First-principles data

Within r²SCAN, hexagonal Tb₃Mn₃Ga₂Si [P6̄2m, no. 189] is found to have a Tb 5d PDOS per atom integrated over occupied states of 2.2, a band center ε_5d − EF of occupied Tb states of -2.05 eV, a Mn 3d PDOS per atom integrated over occupied states of 5.5, a band center ε_3d − EF of occupied Mn states of -3.30 eV, a Ga 4s PDOS per atom integrated over occupied states of 1.2 and a band center ε_4s − EF of occupied Ga states of -6.35 eV.

trigonal RbMgPuCl₆ [P3̄1c, no. 163] was studied in r2SCAN+U, where its formation energy per atom equals -2.31 eV/atom.

Sr2Ca2P2O [I4/mmm] was studied in HSE, where its calculated direct gap Eg^dir equals 1.88 eV and its calculated band gap in the presence of spin-orbit coupling equals 1.85 eV.

tetragonal Ca₂Cu₄AlGe₃ [P4̄m2, no. 115] was studied in r²SCAN, where its Cu 3d PDOS per atom integrated over occupied states equals 9.7, its band center ε_3d − EF of occupied Cu states equals -3.48 eV, its Al 3p PDOS per atom integrated over occupied states equals 2.5, its band center ε_3p − EF of occupied Al states equals -3.38 eV, its Ge 4s PDOS per atom integrated over occupied states equals 1.6 and its band center ε_4s − EF of occupied Ge states equals -8.76 eV.

monoclinic Sr₂Sb₃ [P2₁/c, no. 14] was studied in HSE, where its calculated direct gap Eg^dir equals 0.65 eV, its calculated band gap in the presence of spin-orbit coupling equals 0.44 eV and its calculated direct gap Eg,dir with spin-orbit coupling included equals 0.63 eV.

trigonal La₂Pt₆Al [P3̄m1, no. 164] was studied in r²SCAN, where its free-carrier plasma energy without interband screening equals 3.71 eV, its lowest bare plasma energy over all polarisations equals 3.53 eV, its lowest plasmon energy ħω_pl equals 11.83 eV, its absorptance averaged over the solar spectrum in the opaque limit equals 45 %, its visible transmittance T_vis at a film thickness of 10 nm equals 18 % and its spectral width of the indefinite-permittivity range equals 0.00 eV.

Within r2SCAN+U, monoclinic PuVO₃ [P2₁/c, no. 14] is found to have an E_hull of 0.0 meV per atom and a density of 9.63 g/cm^3. Experiment gives PuVO3 (orthorhombic, Pnma) a density of 9.39 g/cm³.

tetragonal Sr₂MgPd₃Al₄ [P4̄m2, no. 115] was studied in r²SCAN, where its V/N equals 21.0 Å^3/atom.

monoclinic Rb₂H₂Se [C2/c, no. 15] was studied in r2SCAN+SOC, where its r2SCAN Eg w/ SOC equals 3.57 eV.

Within r²SCAN, ZrO2 [P4/nbm] is found to have an effective hole mass parallel to the ab plane of 2.5 m0 and a hole eff. mass (c direction) of 2.6 m0.

Within r²SCAN, the 193Ir Mössbauer spectrum of LiTaIr2 [Fm-3m] is found to have an Ir isomer shift relative to Ir metal of 0.96 mm/s and a nuclear quadrupole splitting of Ir of 0.00 mm/s.

Within r²SCAN, monoclinic Mg₃In₂Ga₂ [C2/m, no. 12] is found to have a formation energy per atom of -0.05 eV/atom.